First-principles data

Cs2SeF2Cl4 [I4/mmm], +0.75% uniaxial strain along [110] by HSE06 hybrid DFT -> calculated energy gap 3.57 eV
ordered Ba0.5Ca0.5FBr [#99] by HSE06 hybrid DFT -> calculated energy gap 5.79 eV
alpha-lithium nitridoborate, external pressure of 10 GPa by HSE06 hybrid DFT (remark: without LO-TO splitting) -> top zone-centre optical mode 1806 cm^-1
Sr3Mg2Cu2As4 [#164] by PET-OMat-S+D3(BJ) (machine-learned potential) -> cell volume per atom 22.8 Å³/atom
V4ZnInN2 [P-6m2] by r²SCAN+rVV10+SOC -> formation energy -0.75 eV per atom
InAl2N3 [#119], biaxial ε∥ = +1%, (001) plane by GGA-PBEsol -> cell volume per atom 12.0 Å³/atom
AuAlS2 [#166] by GGA-PBEsol -> lowest zone-center optical phonon frequency (negative if imaginary) 88.25 cm^-1, direction-averaged optical dielectric constant 8.133, n_avg (long-wavelength limit, mean over directions) 2.852, birefringence n∥ − n⊥ relative to the optic axis 0.366
GaAlB2P4 [Pm] by GGA-PBEsol -> aggregate compressional wave velocity VP 8.104 km/s, shear sound speed (polycrystalline) 4.860 km/s, Debye temperature from elastic constants 639.0 K
Hf2ZrCN2 [#156] by HSE06 hybrid DFT -> lowest zone-center optical phonon frequency (negative if imaginary) 103.1 cm^-1
Au4InSn3 [#25], constrained to the Au4AgSn3 lattice by r2SCAN meta-GGA (remark: without LO-TO splitting) -> top zone-centre optical mode 173 cm^-1
MoCu2Al [#10] by HSE06 hybrid DFT -> density of states within about 0.2 eV of the Fermi energy 0.367 states/eV per atom, Fermi-surface average of vF 4.628 10⁵ m/s
ordered Ge0.125Si0.875C [#115] by GGA-PBEsol (remark: doubtful) -> direction-averaged optical dielectric constant 7.177, directionally averaged lattice thermal conductivity κL at 300 K 208.8 W/mK, basal-plane (⊥ c) lattice thermal conductivity at T = 300 K 248.5 W/mK, κL along the c axis at 300 K 129.5 W/mK, average lattice thermal conductivity of the isotopically pure crystal at 300 K 257.6 W/mK, n_avg (long-wavelength limit, mean over directions) 2.679